Calculated properties

Calculations on Rb<sub>2</sub>CsOCl (space group I4/mcm, #140) with GGA-PBEsol yield a calculated density of 3.72 g/cm3.
With HSE06 hybrid DFT, we obtain for chalcopyrite AgTlS<sub>2</sub> a calculated smallest direct band-gap energy E<sub>g</sub>,dir of 0.39 eV.
With HSE06 hybrid DFT, we obtain for barium antimonate (space group P-31m, #162) a calculated E<sub>g</sub> of 4.8 eV.
With r2SCAN+U, we obtain for Co<sub>3</sub>Rb<sub>4</sub>O<sub>8</sub> (space group P-4, #81) a calculated density of 4.00 g/cm3 and an energy above the convex hull of competing phases of 158 meV/atom.
With GGA-PBE, we obtain for BeScGe (space group P6<sub>3</sub>/mmc, #194) a net spin moment of 0.0 μB per atom.
With r2SCAN+U, we obtain for Mn<sub>3</sub>Pb<sub>2</sub>O<sub>8</sub> (space group C2/m, #12) a calculated density of 6.77 g/cm3 and an energy above the convex hull of competing phases of 0 meV/atom.
Calculations on potassium trifluoromethoxide (space group Pnma, #62) with PBE0 yield a net spin moment of 0.0 μB per atom.
Calculations on OsMnSb (space group F-43m, #216) with r2SCAN meta-GGA yield a calculated density of 10.76 g/cm3, an energy above the convex hull of competing phases of 177 meV/atom, an atomisation energy per atom of 4.61 eV atom⁻¹ and a D(E<sub>F</sub>) of 0.48 per eV per atom.